Simulation summary

* La2RhPtP2 (No. 156), neutral La monovacancy (V_La), 54-atom cell, μi = μi(pure element): LDA (remark: doubtful: it includes the strain energy of another functional's geometry) E_form 5.5 eV
* CsMgAgSe2 (No. 12), neutral Se monovacancy (V_Se), 30-atom cell, μi = μi(pure element): r²SCAN E_form 3.1 eV
* Nb2Sn (No. 139), neutral Sn monovacancy (V_Sn), Nb-rich case, periodic cell with 27 atoms: r²SCAN E_form 3.0 eV
* TiMo2NbSe8 (No. 25), neutral Ti-on-Mo antisite (Ti_Mo) (site 2 of 2), 24-atom cell, μi = μi(pure element): LDA (remark: doubtful: it includes the strain energy of another functional's geometry) E_form -0.7 eV
* SrBe2P2 (No. 139), neutral P-on-Be antisite (P_Be), 25-atom cell, μi = μi(pure element): r2SCAN+rVV10 E_form 4.0 eV
* Hf5Co2Au (No. 140), neutral Hf self-interstitial (Hf_i), 32-atom cell, μi = μi(pure element): SCAN+rVV10 (remark: doubtful: it includes the strain energy of another functional's geometry) E_form 1.8 eV
* In6GaAlN8 (No. 6), neutral N monovacancy (V_N) (site 6 of 8), 32-atom cell, μi = μi(pure element): PET-OMat-S (machine-learned potential) E_form 1.0 eV
* LaPtSb (No. 186), neutral La self-interstitial (La_i), 24-atom cell, μi = μi(pure element): optB88-vdW (remark: doubtful: it includes the strain energy of another functional's geometry) E_form 3.3 eV
* Ca2Al2Se5 (P-3m1), neutral Ca vacancy, 36-atom cell, from the pure elements: GAM (remark: doubtful: it includes the strain energy of another functional's geometry) E_form 4.5 eV
* Ti3Pt2NiGe3 (No. 156), neutral Ti monovacancy (V_Ti) (next to 6 Ge, 3 Ni and 1 Pt), 36-atom cell, μi = μi(pure element): r²SCAN E_form 4.7 eV
* InGa2AsSb2 (Pm), neutral As vacancy (next to 4 Ga), 24-atom cell, from the pure elements: HSE (remark: doubtful: it includes the strain energy of another functional's geometry) E_form 3.0 eV
* GaAl6As7 (I-4m2), neutral H interstitial, 28-atom cell, from the pure elements: PET-OMat-S (machine-learned potential) E_form 1.5 eV
* ScCu6O8 (No. 225), neutral Sc self-interstitial (Sc_i), 30-atom cell, μi = μi(pure element): GGA-PBEsol E_form -3.5 eV
* SrFe2P4 (No. 139), neutral Sr monovacancy (V_Sr), 28-atom cell, μi = μi(pure element): GGA-PBEsol E_form 3.5 eV
* SnGeSi2O8 (No. 3), neutral Si monovacancy (V_Si) (site 2 of 2), 24-atom cell, μi = μi(pure element): MACE-MPA-0 (machine-learned potential) E_form 12.7 eV
* La2RhAu3Zn4 (No. 115), neutral Rh-on-Au antisite (Rh_Au) (5-fold site), 30-atom cell, μi = μi(pure element): r2SCAN+SOC E_form 0.2 eV
* GaBAs2 (No. 42), neutral As-on-Ga antisite (As_Ga) (site 2 of 2), 32-atom cell, μi = μi(pure element): vdW-DF (remark: doubtful: it includes the strain energy of another functional's geometry) E_form 2.1 eV
* K2PbHfSe4 (No. 10), neutral Se self-interstitial (Se_i), 32-atom cell, μi = μi(pure element): GGA-PBEsol E_form 0.7 eV
* Au3In4 (No. 220), neutral Au-on-In antisite (Au_In), Au-rich case, periodic cell with 28 atoms: rMS-RPBEl (remark: doubtful: it includes the strain energy of another functional's geometry) E_form 0.0 eV
* Cd4SnSe5 (No. 12), neutral Sn-on-Se antisite (Sn_Se) (site 1 of 3), 30-atom cell, μi = μi(pure element): r2SCAN+D3(BJ)-ATM (remark: doubtful: it includes the strain energy of another functional's geometry) E_form 2.0 eV
* KP2BiSe6 (No. 4), neutral Se monovacancy (V_Se) (site 6 of 6), 40-atom cell, μi = μi(pure element): r²SCAN E_form 1.1 eV
* LiF (I4/mmm), neutral Li vacancy, under -1.6% of biaxial strain in the (001) plane, 32-atom cell, F-rich: r2SCAN+D4 (remark: doubtful: it includes the strain energy of another functional's geometry) E_form 1.0 eV
* SnSi2Ge3 (No. 115), neutral Si monovacancy (V_Si) (site 1 of 2), 24-atom cell, μi = μi(pure element): GGA-PBEsol E_form 2.5 eV
* In6P2As3Sb (No. 10), neutral P monovacancy (V_P), 24-atom cell, μi = μi(pure element): PET-OMAD-S (machine-learned potential) E_form 0.2 eV
* CsAuTeSe<sub>2</sub> (C2/c, No. 15), neutral gold-on-tellurium antisite defect, vs. pure elements, 30 atoms/cell: HSE (remark: doubtful: it includes the strain energy of another functional's geometry) E_form 0.8 eV
* Sn5Ge6Si5 (P1), neutral Sn vacancy (site 1 of 5), 32-atom cell, from the pure elements: r2SCAN+SOC (remark: doubtful: it includes the strain energy of another functional's geometry) E_form 2.5 eV
* Ti5GaSi2 (No. 140), neutral Ga-on-Ti antisite (Ga_Ti) (11-fold site), 32-atom cell, μi = μi(pure element): r2SCAN+D3(BJ)-ATM E_form 1.2 eV
* TiNbCSn (P-3m1), neutral Nb-on-Ti antisite, 32-atom cell, from the pure elements: r²SCAN E_form 0.6 eV
* Cs2TaOCl5 (No. 107), neutral Cl monovacancy (V_Cl) (site 2 of 2), 36-atom cell, μi = μi(pure element): WC (remark: doubtful: it includes the strain energy of another functional's geometry) E_form 2.9 eV
* In3Ga5As8 (No. 160), neutral As monovacancy (V_As) (site 6 of 8), 48-atom cell, μi = μi(pure element): GGA-PBEsol (remark: doubtful: the cells may differ in a second way, such as a distortion that only some of them made, so their differences needn't come from the stated change) E_form 3.0 eV
* Al2TeSe4 (I4/m), neutral Te-on-Se antisite, 28-atom cell, from the pure elements: r2SCAN-L E_form 0.6 eV
* InCrGaF6 (No. 5), neutral F self-interstitial (F_i), 27-atom cell, μi = μi(pure element): r2SCAN+rVV10 (remark: doubtful: it includes the strain energy of another functional's geometry) E_form -3.9 eV